Crystal & Space group & System & Functional & Remark & ΔQ in the one-dimensional configuration coordinate diagram (+1/0) [amu^½ Å] & Maximum atomic displacement between charge states +1 and 0 [Å] \\
\hline
zinc-blende GaAs & F-43m & Cl on As's site, net spin 1 μB at charge +1 and 0 μB at charge 0 & HSE06 & one charge is never the lowest (negative U) & 13.50 & 0.92 \\